the gas-phase dissociative electron attachment e⁻ + WCl3(OH) → WCl3 + OH⁻
functional: B2GP-PLYP-D3(BJ)//ωB97X-D3(BJ)
remark: not checked against measurements
0 K thermochemical threshold energy: 2.49 eV

the gas-phase dissociative electron attachment e⁻ + MoCpH2 → MoCpH + H⁻
functional: CCSD(T)//ωB97X-D3(BJ)
remark: not checked against measurements; a ground state's spin is unsure
0 K thermochemical threshold energy: 2.02 eV

gas-phase dissociative electron attachment e⁻ + c-C3F6O → C2F3O⁻ (SMILES F[C]1OC1(F)F) + CF3, parent molecule: hexafluoropropylene oxide
functional: r²SCAN-D4//ωB97X-D3(BJ)
remark: not checked against measurements
0 K thermochemical threshold energy: 1.68 eV

Br⁻ + VOBr⁺ ion-pair channel of gas-phase VOBr2 under electron impact
functional: ωB97M-V//ωB97X-D3(BJ)
remark: not checked against measurements
0 K thermochemical threshold energy: 8.74 eV

dissociative electron attachment to gas-phase Ge(GeH3)Cl3 yielding Ge(GeH3)Cl2⁻ + Cl
functional: r²SCAN-D4//ωB97X-D3(BJ)
remark: not checked against measurements
0 K thermochemical threshold energy: 0.79 eV

NH3⁺ + SiCl2 + 2e⁻ fragmentation channel of gas-phase SiCl2(NH3) under electron impact
functional: CCSD(T)//ωB97X-D3(BJ)
remark: not checked against measurements
0 K thermochemical threshold energy: 10.97 eV

gas-phase ion-pair formation e⁻ + TaCl4(OEt) → TaCl4⁻ + OEt⁺ (rearranged) + e⁻
functional: ωB97M-V//ωB97X-D3(BJ)
remark: not checked against measurements; a ground state's spin is unsure
0 K thermochemical threshold energy: 8.33 eV

F⁻ + TaF4(PH3)⁺ ion-pair channel of gas-phase TaF5(PH3) under electron impact
functional: PBE0-D3(BJ)//ωB97X-D3(BJ)
remark: not checked against measurements
0 K thermochemical threshold energy: 9.38 eV